Calculated properties

formula, symmetry, system, method, remark, substitution energy E_sub [eV]
cubic Cd₄Se₃S, No. 215, "Al_{Cd} defect, site fraction 1/16", DFT (PBEsol), doubtful, 0.0
rhombohedral BiFeO₃, -, "Ge_{Bi} defect, site fraction 1/6", DFT (PBE), -, 0.6
trigonal BaSb₂O₆, No. 162, "Y_{Ba} defect, site fraction 1/6", r2SCAN meta-GGA, -, 1.1
cubic BaZrO₃, No. 221, "In_{Ba} defect, site fraction 1/7", DFT-LDA, -, 5.7
perovskite KMgF₃, No. 221, "Al_{Mg} defect, site fraction 1/7", DFT (PBEsol), -, 3.5
monoclinic ZrSnS₄, No. 10, "Br_{S} defect (next to 2 Sn and 1 Zr), site fraction 1/16", PET-OMAD-S+D3(BJ) (machine-learned potential), -, -0.7
hexagonal HfZr₂NbN₄, No. 187, "O_{N} defect (next to 3 Nb and 3 Zr), site fraction 1/16", MACE-MPA-0 (machine-learned potential), -, -1.0
orthorhombic ScPb₂TaO₆, No. 38, "Sb_{Pb} defect, site fraction 1/6", r2SCAN meta-GGA, -, 2.1
hexagonal InAl₃C₃, No. 187, "Pb_{In} defect, site fraction 1/4", MACE-MPA-0 (machine-learned potential), -, 0.7
monoclinic Ga₅PAs₄, No. 8, "In_{Ga} defect (site 3 of 5), site fraction 1/15", r2SCAN+SOC, doubtful: it includes the strain energy of another functional's geometry, 0.3
monoclinic Ge₂SiN₄, No. 9, "Ga_{Ge} defect (site 1 of 2), site fraction 1/8", DFT (PBEsol), doubtful: it includes the strain energy of another functional's geometry, 0.3
rhombohedral SnGeSeTe, No. 160, "Sb_{Te} defect, site fraction 1/7", DFT (PBE), doubtful, 0.8
MgZnAl4O8, P1, "In substituting for Al (site 4 of 4), 1 in 8", PET-OMat-S (machine-learned potential), -, 3.1
rhombohedral SnGe₉, No. 160, "Ga_{Sn} defect, site fraction 1/4", PET-OMat-S (machine-learned potential), -, -0.2
Rh3Pb2S2, R-3m, "Cl substituting for S, 1 in 8", PET-OMAD-S (machine-learned potential), -, 0.4
Ge2Si, Imma, "Bi substituting for Ge (next to 4 Ge), 1 in 20", PW91, doubtful: it includes the strain energy of another functional's geometry, 1.4
orthorhombic TaNbC₂, No. 51, "Sn_{Nb} defect, site fraction 1/8", DFT (PBE), doubtful: it includes the strain energy of another functional's geometry, 6.0
hexagonal Nb₃CN₂, No. 187, "Mo_{Nb} defect (next to 3 C and 3 N), site fraction 1/12", PW91, doubtful: it includes the strain energy of another functional's geometry, 0.4
rhombohedral InGaPSb, No. 160, "Zn_{In} defect, site fraction 1/7", PET-OMat-S (machine-learned potential), -, -0.3
hexagonal MoAl₅, No. 182, "Pb_{Al} defect (site 1 of 3), site fraction 1/30", MACE-MPA-0 (machine-learned potential), -, 2.4
tetragonal Ga₃AsSb₂, No. 119, "Si_{As} defect, site fraction 1/5", PBE+D3, -, 1.1
trigonal Ti₃CN₂, No. 164, "Cl_{N} defect, site fraction 1/8", DFT-LDA, doubtful: it includes the strain energy of another functional's geometry, 3.7
orthorhombic RuB₂, No. 59, "Ni_{Ru} defect, site fraction 1/8", PET-OMat-S (machine-learned potential), -, 1.3
orthorhombic GaAlAsSb, No. 25, "Zn_{Ga} defect, site fraction 1/8", revPBE+D3(BJ), doubtful: it includes the strain energy of another functional's geometry, 0.6
monoclinic AgAl₅, No. 10, "B_{Al} defect (next to 1 Ag and 11 Al), site fraction 1/30", r2SCAN meta-GGA, doubtful: it includes the strain energy of another functional's geometry, 2.0
tetragonal Pd₅CdAs, No. 123, "Si_{As} defect, site fraction 1/4", PET-MAD-S 1.6 (machine-learned potential), -, -0.7
NiFeSb, R3m, "Au substituting for Ni, 1 in 8", r2SCAN meta-GGA, -, 1.1
rhombohedral CoPtSi₄, No. 166, "Ni_{Co} defect, site fraction 1/4", r2SCAN meta-GGA, -, 0.3
C, I41/amd, "O substituting for C, under -1% of biaxial strain in the (001) plane, 1 in 32", DFT (PBE), doubtful: it includes the strain energy of another functional's geometry, 5.7
trigonal PtNiAl₃, No. 156, "Ga_{Ni} defect, site fraction 1/6", DFT (PBEsol), doubtful, 1.6
orthorhombic K₂SbNbO₆, No. 25, "Ba_{K} defect, site fraction 1/8", PET-OMAD-S (machine-learned potential), -, -2.6
rock-salt PbTe, Fm-3m, "Bi substituting for Pb, 1 in 16", DFT-LDA, doubtful, 0.7